Calculated properties

Task: estimate the LDA result for Pt substituting for Ta in wolframite InTaO4 [P2/c] (25% Pt).
Answer: calculated widest gap in the density of states around E_F 1.816 eV and calculated electronic gap between occupied and empty levels 0.088 eV

Task: estimate the rVV10 result for Sb₂Se₂Te [R3̄m].
Answer: length of lattice vector a 4.219 Å and length of lattice vector c 29.48 Å
Experimentally, Sb2Se2Te (R-3m) has a = 4.115 Å (tetradymite type).

Q: What does r2SCAN+D3(BJ)-ATM give for the (010) facet of monoclinic wolframite ScNbO₄ (t_film = 17.0 Å) (remark: doubtful: the cells may differ in a second way, such as a distortion that only some of them made, so their differences needn't come from the stated change)?
A: The surface energy γ is 1.11 J m⁻².

Task: estimate the r²SCAN result for the neutral W self-interstitial (Wᵢ) in HfWC [P31m] (27-atom simulation cell).
Answer: maximum change in position of a host atom 1.510 Å